Relaxed structures from a DFT study of the aqueous cleavage of the Sc-O bond of ScCl2(H2O)-OSc(OH)2(H2O) (a cluster model of Sc2O3) by HCl; 3 further explicit waters, its parts already together

They can include metastable forms and fragments. Learned potentials proposed many of the starting structures.

The reactants' complex (3 Cl, 13 H, 8 O and 2 Sc atoms, singlet), relaxed in B3LYP-D4 in a continuum of water:
26
pbc="F F F"
O 2.015 -1.789 -1.69
Sc 0.556 -0.692 -1.116
O -1.219 0.692 -0.809
O -0.901 -2.304 -0.807
O 0.798 -0.623 0.943
Sc 0.614 0.967 2.28
O -0.168 -0.53 -3.209
Cl -0.045 2.436 4.161
Cl 2.961 0.875 2.891
Cl -3.226 -1.129 0.816
O -1.177 -0.125 2.885
O 1.578 1.245 -1.272
O 0.329 2.263 0.816
H 2.476 -2.192 -2.435
H -1.949 0.247 -0.318
H -1.205 -2.818 -1.572
H -1.713 -2.056 -0.29
H 1.061 -1.466 1.343
H 0.452 -0.612 -3.951
H 2.547 1.23 -1.237
H -1.724 0.273 3.582
H -1.809 -0.5 2.213
H 0.196 3.212 0.96
H -0.906 1.42 -0.218
H 1.265 1.818 -0.512
H -0.806 0.158 -3.456

The products' complex (3 Cl, 13 H, 8 O and 2 Sc atoms, singlet), relaxed in B3LYP-D4 in a continuum of water:
26
pbc="F F F"
O 0.072 1.84 0.497
Sc 1.456 0.43 0.743
O 3.644 0.528 0.708
O 1.947 1.387 2.714
O 1.556 -0.154 -1.169
Sc -2.589 -0.8 -1.429
O -1.94 -1.109 0.617
Cl -3.098 -3.183 -1.811
Cl -3.142 -0.032 -3.706
Cl -4.748 -0.203 -0.397
O -1.744 1.182 -1.182
O 0.492 -1.144 1.464
O -0.558 -1.364 -1.928
H -0.257 2.382 1.228
H 4.233 0.977 1.335
H 2.606 0.988 3.305
H 1.205 1.65 3.283
H 2.003 0.333 -1.875
H -0.978 -1.146 0.955
H 0.86 -2.039 1.433
H -1.031 1.456 -0.498
H -1.626 1.74 -1.965
H 0.296 -0.864 -1.647
H 4.182 0.266 -0.056
H -0.341 -2.307 -1.973
H -2.5 -0.816 1.351

An intermediate (3 Cl, 13 H, 8 O and 2 Sc atoms, singlet), relaxed in B3LYP-D4 in a continuum of water:
26
pbc="F F F"
O -0.739 2.607 0.807
Sc -0.338 0.38 0.973
O 1.332 1.192 2.259
O -2.037 -0.081 0.009
O 0.844 0.585 -0.716
Sc 1.088 -0.622 -2.411
O -1.465 0.633 2.885
Cl 0.67 1.234 -3.989
Cl 1.034 -2.456 -4.092
Cl 3.538 -0.299 -2.355
O 1.257 -2.257 -0.93
O 0.282 -1.488 1.332
O -1.088 -0.956 -2.229
H -1.491 2.982 1.293
H 1.639 2.102 2.111
H -2.723 0.583 -0.148
H -1.53 -0.636 -1.367
H 1.504 1.294 -0.674
H -0.993 0.614 3.733
H -0.231 -2.141 1.829
H 0.864 -2.044 -0.014
H 0.917 -3.125 -1.193
H -0.785 2.986 -0.086
H 2.134 0.652 2.348
H -1.403 -1.858 -2.392
H -2.279 0.12 3.016

An intermediate (3 Cl, 13 H, 8 O and 2 Sc atoms, singlet), relaxed in B3LYP-D4 in a continuum of water:
26
pbc="F F F"
O 0.684 -1.874 -0.648
Sc -1.084 -0.964 -0.461
O -2.715 0.611 -0.3
O -1.294 -0.425 -2.607
O 0.16 1.041 -0.419
Sc 2.109 1.455 0.946
O -1.005 -0.688 1.664
Cl 4.22 1.835 2.075
Cl 1.034 3.637 1.374
Cl 2.864 2.097 -1.405
O 1.058 0.56 2.417
O -2.301 -2.462 -0.56
O 2.628 -0.58 0.351
H 1.865 -1.146 -0.052
H -3.338 0.724 -1.035
H -1.474 -1.144 -3.235
H -0.63 0.142 -3.033
H -0.467 1.767 -0.241
H -1.157 -1.455 2.236
H -3.267 -2.482 -0.535
H 0.557 1.259 -1.287
H 0.809 1.119 3.168
H 0.788 -2.836 -0.665
H -3.246 0.646 0.512
H 3.365 -0.645 -0.276
H -0.161 -0.194 2.019
